Simulation summary

Si substituting for Mo at the metastable form of the coincidence interface of tetragonal MoSi2(110) with O-terminated α-quartz SiO2(0001), preferred site, one antisite defect in every 1.59 nm², 9:7 surface cells coincident, 19° twist, SiO2 lattice strained by 4.4% and 4%
functional: r2SCAN meta-GGA
remark: an idealized interface, with no sites tried inside the SiO2; the partner has distorted; the clean interface may be only metastable; the host has moments that may be an artifact
d_min(Si-Si) from the antisite atom: 2.58 angstrom
d_min(Si-Mo) at the antisite atom: 2.60 angstrom
d_min(Si-O) at the antisite atom: 3.41 angstrom
QTAIM charge of the Si antisite atom: -0.01 e
Voronoi cell volume of the Si antisite atom: 16.4 Å³

Si substituting for Co at the coincidence interface of B20 CoSi(001) with TiN(001), preferred site, one antisite defect in every 0.77 nm², 4:9 surface cells coincident, 0° twist, TiN lattice strained by -2.4% and -2.4%
functional: r2SCAN meta-GGA
remark: an idealized interface, with no sites tried inside the TiN; the host has moments that may be an artifact; the interface was relaxed in a higher electronic state
d_min(Si-Si) from the antisite atom: 2.36 angstrom
d_min(Si-Co) at the antisite atom: 2.41 angstrom
d_min(Si-Ti) at the antisite atom: 2.69 angstrom
d_min(Si-N) at the antisite atom: 2.91 angstrom
QTAIM charge of the Si antisite atom: -0.18 e
Voronoi cell volume of the Si antisite atom: 12.9 Å³

Si substituting for Ti at the coincidence interface of C54 TiSi2(001) with bcc Ta(110), most stable site, one antisite atom per 1.18 nm², matched at 6:15 surface cells, rotated by 10.7°, Ta strained by 1.6% and 0.2%, with a the shortest axis and c the longest
functional: r2SCAN meta-GGA
remark: an idealized interface, with no sites tried inside the Ta
d_min(Si-Si) from the antisite atom: 2.52 angstrom
d_min(Si-Ta) at the antisite atom: 2.63 angstrom
d_min(Si-Ti) at the antisite atom: 2.68 angstrom
QTAIM charge of the Si antisite atom: -0.51 e
Voronoi cell volume of the Si antisite atom: 15.2 Å³

Si substituting for Ti at the (113) twin boundary in C54 TiSi2, most stable site, one antisite atom per 0.72 nm², with a the shortest axis and c the longest
functional: r2SCAN meta-GGA
d_min(Si-Si) from the antisite atom: 2.51 angstrom
d_min(Si-Ti) at the antisite atom: 2.68 angstrom
QTAIM charge of the Si antisite atom: -0.27 e
Voronoi cell volume of the Si antisite atom: 15.7 Å³

Si substituting for Co at the coincidence interface of B20 CoSi(001) with Ta-terminated WC-type TaN(0001), preferred site, one antisite defect in every 1.54 nm², 8:21 surface cells coincident, 0° twist, TaN lattice strained by -0.5% and -1.5%
functional: r2SCAN meta-GGA
remark: an idealized interface, with no sites tried inside the TaN; the host has moments that may be an artifact; the interface was relaxed in a higher electronic state
d_min(Si-Si) from the antisite atom: 2.27 angstrom
d_min(Si-Co) at the antisite atom: 2.32 angstrom
d_min(Si-Ta) at the antisite atom: 2.50 angstrom
QTAIM charge of the Si antisite atom: -0.22 e
Voronoi cell volume of the Si antisite atom: 12.3 Å³